Calculated properties

compound	space group	case	method	remark	result
PbO2	Pnma	-1.5% biaxial strain parallel to (010)	AM05	doubtful: the average over energy may be far from the value at the Fermi level itself, and can even change the other way	density of states within about 0.4 eV of the Fermi level 0.528 states/eV per atom
Pt4Zr2HfGe4	Immm	-	PBEsol	-	volume 16.9 Å³ per atom
AlPd3	Pm-3m	in the unit cell of Pd3Sn	PBEsol+DMFT	-	largest lasting moment of a d shell in the paramagnet 0.045 μB; largest instantaneous moment of a d shell 0.692 μB; mass enhancement of the quasiparticles 1.081
Al2InLuO6	P4/mmm	-	SevenNet-l3i5 (machine-learned potential)	-	lowest optical phonon at the zone centre (negative if imaginary) -343.1 cm⁻¹